DFT results

Within r²SCAN, CaGeF6 [R-3] is found to have an effective mass of electrons in the (001) plane of 0.70 m₀ and a c-axis electron effective mass of 0.68 m₀.